Calculated properties

BaLaSn3 (Cmcm) was studied in r2SCAN, where its n(Ba 5p) per atom summed over filled states equals 6.0, its occupied Ba 5p band center relative to the Fermi level equals -14.21 eV, its n(La 5d) per atom summed over filled states equals 2.1, its occupied La 5d band center relative to the Fermi level equals -1.88 eV, its n(La 4f) per atom summed over filled states equals 0.1 and its occupied La 4f band center relative to the Fermi level equals -1.38 eV. Within r2SCAN, Hf10FeSb5 (I422) is found to have a n(Sb 5p) per atom summed over filled states of 3.5 and an occupied Sb 5p band center relative to the Fermi level of -4.09 eV. Within r2SCAN+rVV10, Mg2Cd2TeSe3 (C2) is found to have a n(Cd 4d) per atom summed over filled states of 10, a centre of gravity of the occupied Cd 4d states with respect to the top of the valence band of -7.68 eV, a n(Te 5s) per atom summed over filled states of 1.9, a centre of gravity of the occupied Te 5s states with respect to the top of the valence band of -10.13 eV, a n(Te 5p) per atom summed over filled states of 5.2 and a centre of gravity of the occupied Te 5p states with respect to the top of the valence band of -1.31 eV. Within r2SCAN, Y2Pd4CuAs3 (P-4m2) is found to have a n(Y 4d) per atom summed over filled states of 2.0, an occupied Y 4d band center relative to the Fermi level of -2.70 eV, a n(Pd 4d) per atom summed over filled states of 9.2, an occupied Pd 4d band center relative to the Fermi level of -3.64 eV, a n(Cu 3d) per atom summed over filled states of 9.8 and an occupied Cu 3d band center relative to the Fermi level of -2.62 eV. Within r2SCAN+rVV10, Rb2RuBr4F2 (C2/m) is found to have a n(Rb 4p) per atom summed over filled states of 6.0, a centre of gravity of the occupied Rb 4p states with respect to the top of the valence band of -9.71 eV, a n(Ru 4d) per atom summed over filled states of 6.1, a centre of gravity of the occupied Ru 4d states with respect to the top of the valence band of -3.34 eV, a n(Br 4p) per atom summed over filled states of 5.4 and a centre of gravity of the occupied Br 4p states with respect to the top of the valence band of -2.09 eV. Within r2SCAN, ordered IrSn0.25Si0.75 (Pm) is found to have a n(Ir 5d) per atom summed over filled states of 8.1, an occupied Ir 5d band center relative to the Fermi level of -3.11 eV, a n(Sn 5s) per atom summed over filled states of 1.3, an occupied Sn 5s band center relative to the Fermi level of -8.16 eV, a n(Sn 5p) per atom summed over filled states of 2.6 and an occupied Sn 5p band center relative to the Fermi level of -4.12 eV. Within r2SCAN+rVV10, KUTiTe5 (Pmma) is found to have a n(K 3p) per atom summed over filled states of 6.0, an occupied K 3p band center relative to the Fermi level of -14.67 eV, a n(U 6d) per atom summed over filled states of 2.6, a n(U 5f) per atom summed over filled states of 3.0, an occupied U 5f band center relative to the Fermi level of -0.73 eV and a n(Ti 3d) per atom summed over filled states of 2.8. Within r2SCAN, MgZr2Ni9 (P4/mmm) is found to have a n(Zr 4d) per atom summed over filled states of 3.3, an occupied Zr 4d band center relative to the Fermi level of -3.03 eV, a n(Ni 3d) per atom summed over filled states of 8.9 and an occupied Ni 3d band center relative to the Fermi level of -1.88 eV. Within r2SCAN, Zr2Co3Sn (P63/mmc) is found to have a n(Sn 5p) per atom summed over filled states of 3.3 and an occupied Sn 5p band center relative to the Fermi level of -3.59 eV. Within r2SCAN, FeNi3 (Pmmm) is found to have a n(Fe 3d) per atom summed over filled states of 6.6, an occupied Fe 3d band center relative to the Fermi level of -3.33 eV, a n(Ni 3d) per atom summed over filled states of 8.8 and an occupied Ni 3d band center relative to the Fermi level of -2.35 eV. MgIrPtIn (F-43m) was studied in r2SCAN, where its n(In 5p) per atom summed over filled states equals 2.5 and its occupied In 5p band center relative to the Fermi level equals -4.38 eV. CrFeRuGa (Imm2) was studied in r2SCAN, where its n(Cr 3d) per atom summed over filled states equals 5.0, its occupied Cr 3d band center relative to the Fermi level equals -2.21 eV, its n(Fe 3d) per atom summed over filled states equals 6.6, its occupied Fe 3d band center relative to the Fermi level equals -3.19 eV, its n(Ru 4d) per atom summed over filled states equals 7.4 and its occupied Ru 4d band center relative to the Fermi level equals -2.65 eV. Within r2SCAN, Ce2CoSi3 (P6/mmm) is found to have a n(Ce 5d) per atom summed over filled states of 2.4, an occupied Ce 5d band center relative to the Fermi level of -2.43 eV, a n(Ce 4f) per atom summed over filled states of 1.1, an occupied Ce 4f band center relative to the Fermi level of -0.42 eV, a n(Co 3d) per atom summed over filled states of 8.0 and an occupied Co 3d band center relative to the Fermi level of -1.60 eV. ordered Ga0.25Al0.75N (Cm) was studied in r2SCAN, where its n(N 2p) per atom summed over filled states equals 4.5 and its centre of gravity of the occupied N 2p states with respect to the top of the valence band equals -2.43 eV. La2SiO4(CN2) (P-1) was studied in r2SCAN, where its n(La 5d) per atom summed over filled states equals 1.1, its centre of gravity of the occupied La 5d states with respect to the top of the valence band equals -3.53 eV, its n(La 4f) per atom summed over filled states equals 0.2, its centre of gravity of the occupied La 4f states with respect to the top of the valence band equals -2.45 eV, its n(Si 3p) per atom summed over filled states equals 0.8 and its centre of gravity of the occupied Si 3p states with respect to the top of the valence band equals -4.57 eV. Hf4CN (Imma) was studied in r2SCAN, where its n(Hf 5d) per atom summed over filled states equals 2.8, its occupied Hf 5d band center relative to the Fermi level equals -2.64 eV, its n(C 2p) per atom summed over filled states equals 3.3, its occupied C 2p band center relative to the Fermi level equals -4.02 eV, its n(N 2p) per atom summed over filled states equals 4.0 and its occupied N 2p band center relative to the Fermi level equals -5.67 eV. SrY2CrN4 (Cmcm) was studied in r2SCAN, where its n(Y 4d) per atom summed over filled states equals 1.5, its occupied Y 4d band center relative to the Fermi level equals -3.13 eV, its n(Cr 3d) per atom summed over filled states equals 4.3, its occupied Cr 3d band center relative to the Fermi level equals -3.55 eV, its n(N 2p) per atom summed over filled states equals 4.2 and its occupied N 2p band center relative to the Fermi level equals -3.33 eV. Within r2SCAN+rVV10, C21H16O2S (P1) is found to have a n(S 3p) per atom summed over filled states of 4.0 and a centre of gravity of the occupied S 3p states with respect to the top of the valence band of -2.02 eV. La2In3Al2 (C2/m) was studied in r2SCAN, where its n(La 5d) per atom summed over filled states equals 2.2, its occupied La 5d band center relative to the Fermi level equals -1.84 eV, its n(La 4f) per atom summed over filled states equals 0.1, its occupied La 4f band center relative to the Fermi level equals -1.28 eV, its n(In 5s) per atom summed over filled states equals 1.1 and its occupied In 5s band center relative to the Fermi level equals -5.66 eV. Sr6IrIn2 (P21/c) was studied in r2SCAN, where its n(Ir 5d) per atom summed over filled states equals 9.0, its occupied Ir 5d band center relative to the Fermi level equals -1.78 eV, its n(In 5s) per atom summed over filled states equals 1.7, its occupied In 5s band center relative to the Fermi level equals -5.09 eV, its n(In 5p) per atom summed over filled states equals 3.3 and its occupied In 5p band center relative to the Fermi level equals -0.91 eV. Within r2SCAN, NaLi2AsO4 (Pmn21) is found to have a n(As 4s) per atom summed over filled states of 0.5, a centre of gravity of the occupied As 4s states with respect to the top of the valence band of -7.38 eV, a n(As 4p) per atom summed over filled states of 1.2, a centre of gravity of the occupied As 4p states with respect to the top of the valence band of -3.90 eV, a n(O 2p) per atom summed over filled states of 5.1 and a centre of gravity of the occupied O 2p states with respect to the top of the valence band of -1.60 eV. Within r2SCAN+rVV10, TlBaTaS4 (Pnma) is found to have a n(S 3p) per atom summed over filled states of 4.7 and a centre of gravity of the occupied S 3p states with respect to the top of the valence band of -1.81 eV. cupric fluoride (CuF2) (Pbca) was studied in r2SCAN+U, where its n(Cu 3d) per atom summed over filled states equals 9.1, its centre of gravity of the occupied Cu 3d states with respect to the top of the valence band equals -2.62 eV, its n(F 2p) per atom summed over filled states equals 5.7 and its centre of gravity of the occupied F 2p states with respect to the top of the valence band equals -2.92 eV. Within r2SCAN, Mg2Rh4AlSn (P4/mmm) is found to have a n(Rh 4d) per atom summed over filled states of 8.7, an occupied Rh 4d band center relative to the Fermi level of -2.55 eV, a n(Al 3p) per atom summed over filled states of 2.3, an occupied Al 3p band center relative to the Fermi level of -3.57 eV, a n(Sn 5s) per atom summed over filled states of 1.3 and an occupied Sn 5s band center relative to the Fermi level of -8.66 eV.